First-principles data

formula; space group; system; method; remark; top zone-centre optical mode [cm^-1]
ordered Sr0.5Ca0.5FeBi2; P4mm, tetragonal; -; SevenNet-0 (machine-learned potential); "not the ground state; without LO-TO splitting"; 173
ordered Ti2In0.5Al0.5C; P-6m2, hexagonal; -; PET-OMAD-S (machine-learned potential); without LO-TO splitting; 657
TiGeO4; F-43m, cubic; pressurized to 6 GPa; r2SCAN meta-GGA; without LO-TO splitting; 1124
Be2RuPt; P4/mmm, tetragonal; pressurized to 4 GPa; DFT (PBEsol); without LO-TO splitting; 517